Simulation summary

Task: estimate the HISS + one-dimensional multiphonon theory with HSE06 coupling result for antisite Si on the N sublattice paired with a N monovacancy in β-Si3N4 (3-fold Si-coordinated N site (mean distance 1.73 Å) and 3-fold Si-coordinated N site (mean distance 1.74 Å), total magnetic moment 0 μB for q = 0 and 1 μB for q = -1, metastable configuration for q = -1) (remark: one charge is never the lowest (negative U); depends on where the coupling is taken; such values missed their lab check badly, and real capture can be far faster).
Answer: σn (direct multiphonon, 300 K, q = 0) 2.9e-22 cm²

Task: estimate the HSE06 + one-dimensional multiphonon theory result for Ga on P's site in zinc-blende InP [F-43m] (net spin 2 μB at charge +2 and 3 μB at charge +1) (remark: one charge is never the lowest (negative U); the same atoms are lower as another defect; the spin is unsure; from an extrapolated curve; other routes probably dominate; such values missed their lab check badly, and real capture can be far faster).
Answer: σn (direct multiphonon, 300 K, q = +2) 1.3e-16 cm², σn (direct multiphonon, 150 K, q = +2) 1e-17 cm², σn (direct multiphonon, 450 K, q = +2) 2.8e-16 cm², electron trapping coefficient at 300 K via direct multiphonon emission, trap charge state +2 prior to capture 5.4e-09 cm³/s and activation energy of the electron capture cross-section near 300 K, charge state +2 0.06 eV

Task: estimate the DD-r2SCAN + one-dimensional multiphonon theory with HSE06 coupling result for a N monovacancy paired with H at an interstitial site in wurtzite GaN (total spin moment of 0 μB in the +2 charge state and 1 μB in the +1 charge state) (remark: one charge is never the lowest (negative U); one vibration describes it poorly; from an extrapolated curve; near or past the s-wave limit, so it only shows fast capture; such values missed their lab check badly, and real capture can be far faster).
Answer: σn (direct multiphonon, 300 K, q = +2) 1.2e-12 cm²

Task: estimate the r2SCAN + one-dimensional multiphonon theory with HSE06 coupling result for Ni at an interstitial site in 4H-SiC (total spin moment of 1 μB in the +1 charge state and 0 μB in the 0 charge state) (remark: near or past the s-wave limit, so it only shows fast capture; such values missed their lab check badly, and real capture can be far faster).
Answer: hole capture cross-section σp at 300 K via direct multiphonon emission, defect charge q = 0 before capture 2.7e-14 cm²

Task: estimate the DD-r2SCAN + one-dimensional multiphonon theory with HSE06 coupling result for interstitial N in monoclinic HfO2 [P21/c] (net spin 0 μB at charge +3 and 1 μB at charge +2) (remark: the host also self-traps holes; the repulsion is overstated; such values missed their lab check badly, and real capture can be far faster).
Answer: hole capture cross-section σp at 300 K via direct multiphonon emission, defect charge q = +2 before capture 1.5e-20 cm²

Task: estimate the HSE06 + one-dimensional multiphonon theory result for a monovacancy in c-Si (total spin moment of 0 μB in the 0 charge state and 1 μB in the -1 charge state) (remark: the spin is unsure; from an extrapolated curve; such values missed their lab check badly, and real capture can be far faster).
Answer: σn (direct multiphonon, 300 K, q = 0) 1.1e-15 cm², σn (direct multiphonon, 150 K, q = 0) 1e-15 cm², σn (direct multiphonon, 450 K, q = 0) 1e-15 cm², electron trapping coefficient at 300 K via direct multiphonon emission, trap charge state 0 prior to capture 2.4e-08 cm³/s and activation energy of the electron capture cross-section near 300 K, charge state 0 0.00 eV

Q: What does HSE06 + one-dimensional multiphonon theory give for Hg substituting for Si in alpha-quartz SiO2 [P3_221, no. 154] (spin-polarized, total moment 0 μB at charge state 0 and 1 μB at charge state -1, not the lowest-energy structure but a metastable one at charge state 0) (remark: a lower electronic state was found; other routes probably dominate; depends on where the coupling is taken; such values missed their lab check badly, and real capture can be far faster)?
A: The hole capture cross-section σp at 300 K via direct multiphonon emission, defect charge q = -1 before capture is 7e-18 cm², the hole capture cross-section σp at 150 K via direct multiphonon emission, defect charge q = -1 before capture is 8.6e-18 cm², the hole capture cross-section σp at 450 K via direct multiphonon emission, defect charge q = -1 before capture is 8.6e-18 cm², the direct multiphonon rate coefficient for hole capture at T = 300 K into the defect with initial charge q = -1 is 4e-11 cm³/s and the local Arrhenius activation energy of the cross-section for capturing a hole at charge -1, near 300 K is 0.00 eV.

Q: What does r2SCAN + one-dimensional multiphonon theory with HSE06 coupling give for a monovacancy paired with H at an interstitial site in diamond-cubic Ge (total spin moment of 1 μB in the -2 charge state and 0 μB in the -3 charge state) (remark: less sure for a partly filled level; one charge would lose its carrier to a band; depends on the cell's size; other routes probably dominate; such values missed their lab check badly, and real capture can be far faster)?
A: The σn (direct multiphonon, 300 K, q = -2) is 2e-19 cm².

Q: What does r2SCAN + one-dimensional multiphonon theory with HSE06 coupling give for S substituting for O in alpha-Al2O3 (spin-polarized, total moment 1 μB at charge state +3 and 0 μB at charge state +2, not the lowest-energy structure but a metastable one at charge state +2) (remark: it has rearranged away from the named sites; one charge is never the lowest (negative U); one vibration describes it poorly; the repulsion is overstated; such values missed their lab check badly, and real capture can be far faster)?
A: The hole capture cross-section σp at 300 K via direct multiphonon emission, defect charge q = +2 before capture is 2.4e-20 cm².

Q: What does r2SCAN + one-dimensional multiphonon theory with HSE06 coupling give for a Ga monovacancy in monoclinic Ga2O3 (Ga site with O coordination number 4 and average bond distance 1.84 Å, supercell moment 2 μB for charge -1, 1 μB for charge -2, metastable atomic arrangement for charge -1) (remark: one charge is never the lowest (negative U); the host also self-traps holes; from an extrapolated curve; near or past the s-wave limit, so it only shows fast capture; depends on where the coupling is taken; such values missed their lab check badly, and real capture can be far faster)?
A: The hole capture cross-section σp at 300 K via direct multiphonon emission, defect charge q = -2 before capture is 1.3e-13 cm².

Q: What does HSE06 + one-dimensional multiphonon theory give for Fe substituting for Ga in ZnGaInO4 [P2/m, no. 10] (ordered-cation model, N↑ − N↓ equivalent to 4 μB at q = +1 and 5 μB at q = 0) (remark: other routes probably dominate; depends on where the coupling is taken; such values missed their lab check badly, and real capture can be far faster)?
A: The σn (direct multiphonon, 300 K, q = +1) is 1.2e-17 cm², the σn (direct multiphonon, 150 K, q = +1) is 6.7e-18 cm², the σn (direct multiphonon, 450 K, q = +1) is 2.8e-17 cm², the electron trapping coefficient at 300 K via direct multiphonon emission, trap charge state +1 prior to capture is 2.9e-10 cm³/s and the activation energy of the electron capture cross-section near 300 K, charge state +1 is 0.05 eV.

Task: estimate the HSE06 + one-dimensional multiphonon theory result for an O monovacancy in hexagonal La2O3 (6-fold La-coordinated O site, mean distance 2.73 Å, total magnetic moment 1 μB for q = +1 and 0 μB for q = 0) (remark: other routes probably dominate; such values missed their lab check badly, and real capture can be far faster).
Answer: σn (direct multiphonon, 300 K, q = +1) 1.9e-15 cm², σn (direct multiphonon, 150 K, q = +1) 2.1e-15 cm², σn (direct multiphonon, 450 K, q = +1) 2.1e-15 cm², electron trapping coefficient at 300 K via direct multiphonon emission, trap charge state +1 prior to capture 2.2e-08 cm³/s and activation energy of the electron capture cross-section near 300 K, charge state +1 0.00 eV

Task: estimate the r2SCAN + one-dimensional multiphonon theory with HSE06 coupling result for Pt on Ga's site in CuAu-I ordered InGaAs2 [P-4m2] (net spin 0 μB at charge +1 and 1 μB at charge 0) (remark: the spin is unsure; from an extrapolated curve; such values missed their lab check badly, and real capture can be far faster).
Answer: hole capture cross-section σp at 300 K via direct multiphonon emission, defect charge q = 0 before capture 2.7e-14 cm²

Q: What does r2SCAN + one-dimensional multiphonon theory with HSE06 coupling give for Te substituting for O in monoclinic ZrO2 [P2_1/c, no. 14] (O site with Zr coordination number 3 and average bond distance 2.09 Å, supercell moment 1 μB for charge +3, 0 μB for charge +2, metastable atomic arrangement for charge +3) (remark: it has rearranged away from the named sites; one charge is never the lowest (negative U); the host also self-traps holes; the repulsion is overstated; depends on where the coupling is taken; such values missed their lab check badly, and real capture can be far faster)?
A: The hole capture cross-section σp at 300 K via direct multiphonon emission, defect charge q = +2 before capture is 1.1e-20 cm².

Task: estimate the DD-r2SCAN + one-dimensional multiphonon theory with HSE06 coupling result for Li substituting for Zn in B4 ZnO (total spin moment of 1 μB in the 0 charge state and 0 μB in the -1 charge state) (remark: this level is far from its measurements; such values missed their lab check badly, and real capture can be far faster).
Answer: σn (direct multiphonon, 300 K, q = 0) 7.5e-22 cm²